Calculated properties

Calculations on the aqueous [Ir(C2H3N3)(H2O)5]³⁺ ion (octahedral, singlet, ligand bound by 1 ring N, protonated at ring N; ligand, in any protonation state: 1,2,4-triazole) with ωB97M-V/SMD//B3LYP-D4 with 12 explicit outer waters yield a total IAO charge on the outer water molecules of 0.87 e.

With ωB97M-V/SMD//B3LYP-D4 with 12 explicit outer waters, we obtain for aqueous [Co(C4H3O6)(H2O)3] (octahedral, singlet, ligand bound by 1 alcohol O and 2 carboxyl O, protonated at alcohol O; ligand, in any protonation state: L-tartrate) a total IAO charge on the outer water molecules of 0.15 e.

With ωB97M-V/SMD//B3LYP-D4 with 12 explicit outer waters, we obtain for [Ta(C5H9NO2)(OH)5] in aqueous solution (octahedral, singlet, ligand bound by 1 carboxyl O, protonated at amine N; ligand, in any protonation state: L-prolinate) a total IAO charge on the outer water molecules of -0.05 e.

Calculations on [Hf(H3SiO4)2(H2O)6]²⁺ dissolved in water (dodecahedral, singlet, ligand bound by 2 O, protonated at O ×6; ligand, in any protonation state: silicate) with ωB97M-V/SMD//B3LYP-D4 with 12 explicit outer waters yield a total IAO charge on the outer water molecules of 0.89 e.

Calculations on the [AsO3(C6H5O2)]²⁻ anion in water (tetrahedral, singlet, ligand bound by 1 phenolic O, protonated at phenolic O; ligand, in any protonation state: catecholate) with ωB97M-V/SMD//B3LYP-D4 with 12 explicit outer waters yield a total IAO charge on the outer water molecules of -0.61 e.

With ωB97M-V/SMD//B3LYP-D4 with 12 explicit outer waters, we obtain for the [AsO2(HPO4)(OH)]²⁻ anion in water (tetrahedral, singlet, ligand bound by 1 phosphoryl O, protonated at phosphoryl O; ligand, in any protonation state: phosphate) a total IAO charge on the outer water molecules of -0.53 e.

Calculations on [Co(C8H4O4)(H2O)5] in aqueous solution (octahedral, quartet, ligand bound by 1 carboxyl O; ligand, in any protonation state: phthalate) with ωB97M-V/SMD//B3LYP-D4 with 12 explicit outer waters yield a total IAO charge on the outer water molecules of -0.03 e.

Calculations on [Au(C2H8N2)(OH)] in aqueous solution (linear, singlet, ligand bound by 1 amine N; ligand, in any protonation state: ethylenediamine) with ωB97M-V/SMD//B3LYP-D4 with 12 explicit outer waters yield a total IAO charge on the outer water molecules of -0.24 e.

With ωB97M-V/SMD//B3LYP-D4 with 12 explicit outer waters, we obtain for Ba(C6H5O7)(H2O)5⁻ (aq) (dodecahedral, singlet, ligand bound by 1 alcohol OH and 2 carboxyl O, protonated at coordinated alcohol O; ligand, in any protonation state: citrate) a total IAO charge on the outer water molecules of -0.23 e.

Calculations on TiF2(OH)2(H2O)2⁻ (aq) (octahedral, doublet) with ωB97M-V/SMD//B3LYP-D4 with 12 explicit outer waters yield a total IAO charge on the outer water molecules of -0.31 e.

Calculations on [La(C2H7O7P2)(H2O)7]²⁺ dissolved in water (capped square antiprismatic, singlet, ligand bound by 2 phosphoryl O, protonated at alcohol O and phosphoryl O ×3; ligand, in any protonation state: 1-hydroxyethane-1,1-diphosphonate) with ωB97M-V/SMD//B3LYP-D4 with 12 explicit outer waters yield a total IAO charge on the outer water molecules of 0.49 e.